Computed values

compound	symmetry	theory	single-axis rms displacement u_rms (Cs, 0 K) [Å]	single-axis rms displacement u_rms (Re, 0 K) [Å]	single-axis rms displacement u_rms (S, 0 K) [Å]	single-axis rms displacement u_rms (I, 0 K) [Å]
Cs3Re3S4I4	Fm-3m	r2SCAN+rVV10	0.053	0.030	0.050	0.050